DFT results

compound  space group  method  result  experiment
tetragonal YbSb2O4Br  P4/mmm, tetragonal  DFT (r2SCAN)  formation energy per atom -2.01 eV atom⁻¹  -
orthorhombic lithium metaborate  Pnma, orthorhombic  r²SCAN+rVV10  formation energy per atom -2.50 eV atom⁻¹  LiBO2 (P21/c): formation enthalpy = -1019.2 kJ/mol (298.15 K)
tetragonal Ba4OTe3  P4/nmm, tetragonal  hybrid DFT (HSE06)  computed band gap 2.44 eV  -
FeCr3S6  I41/amd  DFT (r2SCAN)  net spin moment 0.40 Bohr magnetons per atom  -
monoclinic NaNd2RuO6  P21/c, monoclinic  DFT (r2SCAN)  maximum altermagnetic splitting ΔE_max 0.12 eV; mean altermagnetic band splitting 0.020 eV; stabilization energy of the best altermagnetic state over the best non-altermagnetic state 0.5 meV per magnetic atom  -
K2MgSiS4  P21  r²SCAN+rVV10  V/N 24.9 Å3/atom  -
triclinic V3O2(PO4)  P-1, triclinic  r²SCAN+rVV10  calculated density 4.59 g/cm^3; formation energy with respect to competing phases 53 meV per atom; cohesive energy of the solid 6.06 eV atom⁻¹; DOS at EF 0.52 per eV per atom  -
orthorhombic Li2ZnO2  P222, orthorhombic  DFT (r2SCAN)  V/N 9.9 Å3/atom  -